First-principles data

Q: What does PBEsol give for an Al dopant on a Si site (next to 6 Ni and 2 Si) in ordered NiGe0.25Si0.75 (space group Cmc2_1) (x_Al = 16.7%)?
A: The DOS near EF (about ±0.4 eV) is 0.270 states/eV per atom.

Task: estimate the r2SCAN result for a Ge dopant on a Si site in Mn2SiW (space group P4/mmm) (1-in-8 replacement).
Answer: substitutional energy 1.04 eV